Calculated properties

4H-SiC (P63mc), Mg_Si–Be_Si complex, 4H polytype, charge 0, spin 1, on the hexagonal site of Si and the hexagonal site of Si, about C1 symmetry, nucleus: C with 3 Si at 1.85 to 1.86 Å and 1 Mg at 2.16 Å, 3.39 Å from the atom with the most spin by r2SCAN on HSE06 geometries (remark: may be spin-contaminated; in a test radical the isotropic part was over 25% off the all-electron value) => carbon-13 contact hyperfine coupling 28.9 MHz, b(¹³C) (where A∥ = a + 2b) 15.7 MHz